Calculated properties

compound	space group	theory	CBM effective mass [m0]
RbTl2HCl4	Fmm2, no. 42	r2SCAN+rVV10	0.49